Simulation summary

*SiHF → *SiF + *H on t-MoSi2(112) (tetragonal phase, Si-terminated); optB88-vdW//rev-vdW-DF2 (remark: the same calculation in rev-vdW-DF2 missed its lab check; the surface itself rearranges); reaction barrier measured from the adsorbed reactant 0.72 eV
dissociation of adsorbed CH2OH into adsorbed CHOH and H on Cu(111); optB88-vdW//rev-vdW-DF2 (remark: the same calculation in rev-vdW-DF2 missed its lab check); reaction barrier measured from the adsorbed reactant 0.91 eV
decomposition of CHCHCHCC* to CHCHCH* + C2* on Si-terminated CoSi2(111) with an overlayer of 16.1 Si atoms nm⁻², 1.12 nm² cell; RPBE//rev-vdW-DF2 (remark: the surface itself rearranges); reaction barrier measured from the adsorbed reactant 1.64 eV; transition-state destabilisation relative to the clean surface, both energies referenced to the gas (positive = less stable) 1.13 eV
reaction Ru(dmbd)(CO)3* → Ru(dmbd)(CO)2* + CO* on Ru(0001) precovered with 1.3 dmbd per nm², 1.59 nm² cell, dmbd: 2,3-dimethylbutadiene; optB88-vdW//rev-vdW-DF2 (remark: the same calculation in rev-vdW-DF2 missed its lab check on clean surfaces' barriers; a ligand is bound by another atom than usual); reaction barrier measured from the adsorbed reactant 0.10 eV
bond scission in adsorbed SiH2Br2 yielding SiHBr2* + H* on the Si/Ti-terminated (131) plane of the C54 polymorph of TiSi2 (Miller indices for a < b < c); rev-vdW-DF2 (remark: this method missed its lab check; an adsorbate has partly split; the barrier may be too low, as DFT didn't follow the whole path; it probably has a faster way to split); reaction barrier measured from the adsorbed reactant 0.35 eV
the reaction SiBr2N(CH3)2* → N(CH3)2* + SiBr2* on Si-terminated ZrSi2(021) (axes c < a < b); RPBE//rev-vdW-DF2; reaction barrier measured from the adsorbed reactant 0.61 eV
*Al(CH3)2ClF → *Al(CH3)2F + *Cl on RuAl(100) (Al-terminated); RPBE//rev-vdW-DF2; reaction barrier measured from the adsorbed reactant 0.39 eV
dissociation of adsorbed CH3NH into adsorbed CH3N and H on Mo(110); optB88-vdW//rev-vdW-DF2 (remark: the same calculation in rev-vdW-DF2 missed its lab check); reaction barrier measured from the adsorbed reactant 0.44 eV
reaction Ir(hfac)(CO)2* → Ir(hfac)(CO)* + CO* on Ir(111), hfac: hexafluoroacetylacetonate; rev-vdW-DF2 (remark: this method missed its lab check); reaction barrier measured from the adsorbed reactant 0.32 eV; transition-state level on the energy profile, with the gas-phase reactant as zero -2.53 eV
scission of surface-bound RhCl(CO)2 into surface-bound RhCl(CO) and CO on the Al/Rh termination of RhAl(110); rev-vdW-DF2 (remark: this method missed its lab check; it probably has a faster way to split); reaction barrier measured from the adsorbed reactant 0.19 eV; transition-state level on the energy profile, with the gas-phase reactant as zero -3.15 eV
*Al(CH3)2ClI → *Al(CH3)2I + *Cl on Al3Ti(110) (Al-terminated); rev-vdW-DF2 (remark: this method missed its lab check; a lower path, on which other bonds change too, may exist); reaction barrier measured from the adsorbed reactant 0.73 eV
elementary step NiI* → Ni* + I* on the (110) surface of NiAl with mixed Al/Ni termination; r²SCAN+rVV10//rev-vdW-DF2 (remark: the same calculation in rev-vdW-DF2 missed its lab check); reaction barrier measured from the adsorbed reactant 0.47 eV
reaction Ti(N(CH3)2)3* → Ti(N(CH3)2)2* + N(CH3)2* on Si-terminated TiSi(210) (axes b < c < a); r²SCAN+rVV10//rev-vdW-DF2 (remark: the same calculation in rev-vdW-DF2 missed its lab check); reaction barrier measured from the adsorbed reactant 0.96 eV
the reaction SiH2OCH(CH2N(CH3)2)(CH3)* → dmap* + SiH2* on Ni-terminated δ-Ni2Si(100) (axes b < a < c), dmap: 1-dimethylamino-2-propoxide; optB88-vdW//rev-vdW-DF2 (remark: the same calculation in rev-vdW-DF2 missed its lab check; a much lower path may exist); reaction barrier measured from the adsorbed reactant 1.20 eV
splitting of surface-bound SiH3OC(CH3)(CHC(CH3)(O)) into surface-bound acac and SiH3 fragments on the RhSi(011) slab terminated by silicon (structure type MnP, cell edges b < a < c), acac: acetylacetonate; r²SCAN+rVV10//rev-vdW-DF2 (remark: the same calculation in rev-vdW-DF2 missed its lab check; a lower, chelated state may have been missed; DFT didn't follow the whole path); reaction barrier measured from the adsorbed reactant 0.85 eV
the reaction cyclo[C(CH2CH3)CH2CH2CH2CH2]* → cyclo[C(CH2CH3)CH2CH2CH2CH]* + H* on Co(0001); r²SCAN+rVV10//rev-vdW-DF2 (remark: the same calculation in rev-vdW-DF2 missed its lab check); reaction barrier measured from the adsorbed reactant 0.10 eV